Compound & Space group & System & Functional & Remark & Result \\
\hline
Rh$_{2}$Al$_{2}$Sn & P$\bar{3}$m1 & - & vdW-DF3-opt1 & - & E$_{f}$ -0.64 eV per atom \\
LaScGeN$_{2}$O$_{2}$ & P3m1 & - & r²SCAN & - & calculated band-gap energy 1.85 eV \\
MgScAl$_{6}$ & P4/mmm & +0.5% biaxial strain parallel to (001) & r²SCAN & - & lattice parameter along the a axis 5.823 Å; volumetric mass density 2.772 g cm⁻³; mean nearest-neighbor separation 2.896 Å; lattice strain perpendicular to the (001) planes -0.252 % \\
TiSnTaSe6 & P3m1 & - & optB88-vdW & doubtful: it includes the strain energy of another functional's geometry & E$_{f}$ -0.72 eV per atom \\
PuBi & Fm$\bar{3}$m & - & r²SCAN & - & net spin moment 2.53 Bohr magnetons per atom \\
Co$_{4}$Pt$_{3}$Mn$_{2}$ & C2/m & -1.2% biaxial strain parallel to (001) & PBEsol & - & V/N 12.4 Å³ per atom \\
RbNiO$_{6}$I & P312 & under an applied pressure of 4.5 GPa & r²SCAN & - & absorption edge at α = 10 μm⁻¹ 2.034 eV; reflectivity at 589 nm 28.32 %; refractive index at 589 nm 3.123; imaginary refractive index (589 nm) 0.654; refractive index at 193 nm 1.331; imaginary refractive index (193 nm) 0.659 \\
Pt$_{2}$Al$_{3}$ & P$\bar{3}$m1 & +1.2% uniaxial deformation along [0001] & PET-OMat-S (machine-learned potential) & without LO-TO splitting & highest optical phonon frequency at Γ 333 cm^-1 \\
Li4In2Al2Se3S5 & P1 & - & PET-MAD-S 1.6+D3(BJ) (machine-learned potential) & without LO-TO splitting & highest optical phonon frequency at Γ 453 cm^-1 \\
Sc3As2Bi & P63/mmc & - & HSE06 & doubtful: it includes the strain energy of another functional's geometry & E$_{f}$ -1.35 eV per atom \\
IrTi4Al5 & P4/mmm & - & PBEsol & without LO-TO splitting & highest optical phonon frequency at Γ 379 cm^-1 \\
Co$_{2}$Pt$_{3}$Ni$_{2}$ & Cm & - & vdW-DF-C09 & - & average DOS within approximately ±0.2 eV of the Fermi level 1.271 states/eV per atom; spin polarization around the Fermi energy -57.63 %; largest local magnetic moment (spin contribution) 1.836 μ_B \\
Al2Se3S2 & Cm & - & PBEsol & - & transverse wave speed c$_{T}$ in a polycrystalline solid 2.562 km/s; Debye temperature from elastic constants 297.7 K \\
C$_{22}$H$_{2}$F$_{10}$O$_{2}$Se$_{3}$ & P$\bar{1}$ & - & HSE06+D3(BJ) & doubtful: the cell isn't fully relaxed & lowest q = 0 optical phonon frequency ν$_{opt}$ (minus sign if imaginary) 17.80 cm^-1 \\
W$_{2}$MoS$_{4}$Te$_{2}$ & Cm & - & optB88-vdW & - & harmonic mean of the directional hole effective masses 0.871 m_e \\
Sc5AlGaN7 & R3m & -0.5% biaxial strain in the (0001) plane & PBEsol & - & V/N 10.5 Å³ per atom \\
Mg$_{2}$CuScS$_{4}$ & I$\bar{4}$2m & - & SCAN & doubtful: it includes the strain energy of another functional's geometry & E$_{f}$ -1.51 eV per atom \\
TiFe$_{2}$Sn & P4/mmm & - & RPA@PBEsol & doubtful: it includes the strain energy of another functional's geometry & E$_{f}$ -0.17 eV per atom \\
1T-SiTe$_{2}$ & P$\bar{3}$m1 & +1.2% uniaxial deformation along [1$\bar{1}$00] & HISS & doubtful: the k-mesh, or the interpolation on it, may be too coarse & average DOS within approximately ±0.2 eV of the Fermi level 0.273 states/eV per atom; mean Fermi speed 5.243 10⁵ m/s \\
Be$_{2}$Si$_{2}$P$_{3}$Bi & C2 & - & r²SCAN & - & V/N 18.8 Å³ per atom \\
AgPd2Zn & Fm-3m & started as Fm-3m & RPA@r²SCAN & - & E$_{f}$ -0.34 eV per atom \\
Co2Cu3 & R-3m & - & PBEsol & - & net spin moment 0.63 Bohr magnetons per atom \\
FeCo$_{2}$Al$_{3}$ & I4/mmm & I4/mmm-type order, 67% pairs of dissimilar atoms & PBEsol & - & V/N 11.3 Å³ per atom \\
BiHfSr2O6 & P21/c & - & BLYP & - & average DOS within approximately ±0.4 eV of the Fermi level 0.216 states/eV per atom \\
FeCo$_{3}$ & Pmmn & under an applied pressure of 5 GPa & PBEsol & - & first-shell Co bond distance (max.) 2.465 Å; volume change -2.229 % \\
Ti5Cu6Al & Immm & -0.8% biaxial strain in the (010) plane & PBEsol+DMFT & - & largest screened d-shell local moment in the paramagnetic phase 0.714 μ_B; largest unscreened (instantaneous) d-shell local moment 1.759 μ_B; quasiparticle mass renormalization 1.486 \\
Mg$_{3}$Al$_{2}$SiO$_{8}$ & Cm & +1% biaxial strain parallel to (010) & DD-PBE0 & - & calculated band-gap energy 6.60 eV \\
Y3Sc2SiTe5 & C2/m & - & HSE06 & - & V/N 29.4 Å³ per atom \\
In$_{7}$P$_{4}$Sb$_{3}$ & R3m & - & r²SCAN & - & V/N 29.6 Å³ per atom \\
Sc$_{2}$Pd$_{6}$B & Fm$\bar{3}$m & - & PET-MAD-S 1.6 (machine-learned potential) & without LO-TO splitting & highest optical phonon frequency at Γ 562 cm^-1 \\
CoNiAl2 & Fm-3m & - & HSE06 & - & calculated band-gap energy 0.00 eV \\
NbCoNi & Cmcm & - & MACE-MPA-0 (machine-learned potential) & - & E$_{f}$ -0.19 eV per atom \\